Within TASK, C_i near the interface of nitrided SiO$_{2}$ with polar-face 4H-SiC (5.9 Å into the 4H-SiC from interface 1, the Si face, (0001), of 4H-SiC against nitrided SiO2, bonded to 1 C + 2 Si at charge +2, bonded to 1 C + 3 Si at charge -2) (remark: one site in one model; its rebonding leaves an atom further out short of a bond; the same calculation in HSE06 missed its lab check) is found to have an effective electron correlation energy, U_eff, of the defect in charge state 0 of 0.81 eV and an effective electron correlation energy, U_eff, of the defect in charge state -1 of 0.03 eV. Ga at the As site near the In$_{0.5}$Ga$_{0.5}$As(110) interface with Al$_{2}$O$_{3}$ on top (3.1 Å into the In$_{0.5}$Ga$_{0.5}$As from interface 1, the upper (110) face of In$_{0.5}$Ga$_{0.5}$As against Al$_{2}$O$_{3}$, site bonded to 2 Ga + 2 In) was studied in r2SCAN (remark: one site in one model; the same calculation in HSE06 missed its lab check), where its effective electron correlation energy, U_eff, of the defect in charge state +2 equals 0.38 eV, its effective electron correlation energy, U_eff, of the defect in charge state +1 equals -0.15 eV, its effective electron correlation energy, U_eff, of the defect in charge state 0 equals 0.94 eV and its effective electron correlation energy, U_eff, of the defect in charge state -1 equals -0.06 eV. Within HSE06, O vacancy close to the Si(111)/SiO$_{2}$ interface (at a depth of 2.5 Å in amorphous SiO$_{2}$ from interface 2, 2-fold coordinated by Si) (remark: one site in one model; the carrier is trapped on other atoms nearby; its rebonding leaves an atom further out short of a bond; the defect moves or rebonds away from this site; this method missed its lab check) is found to have an effective electron correlation energy, U_eff, of the defect in charge state +1 of -2.71 eV. Within TASK, a single arsenic vacancy near the interface of fully strained Al$_{0.25}$Ga$_{0.75}$As on (001)-oriented GaAs (depth 9.2 Å in GaAs from interface 1, 4 Ga nearest neighbours) (remark: one site in one model; the same calculation in HSE06 missed its lab check) is found to have an effective electron correlation energy, U_eff, of the defect in charge state +2 of -0.33 eV, an effective electron correlation energy, U_eff, of the defect in charge state +1 of 1.06 eV and an effective electron correlation energy, U_eff, of the defect in charge state 0 of -0.10 eV. Within HSE06, interstitial oxygen near the interface between amorphous Al$_{2}$O$_{3}$ and the underlying amorphous InGaZnO$_{4}$ (depth 6.0 Å in amorphous InGaZnO$_{4}$ measured from interface 2, 2 O bonds in the +2 charge state, 1 Ga + 3 In + 1 Zn bonds in the -2 charge state) (remark: one site in one model; includes a wider rearrangement of the stack; the defect moves or rebonds away from this site; not converged with the cell's size; this method missed its lab check) is found to have an effective electron correlation energy, U_eff, of the defect in charge state +1 of -0.31 eV and an effective electron correlation energy, U_eff, of the defect in charge state -1 of -1.02 eV. Within TASK, a Ga vacancy near the GaN(1$\bar{1}$00)/SiO$_{2}$ interface (depth 1.5 Å in GaN from interface 2, 4 N nearest neighbours) (remark: one site in one model; the same calculation in HSE06 missed its lab check) is found to have an effective electron correlation energy, U_eff, of the defect in charge state -1 of 0.48 eV.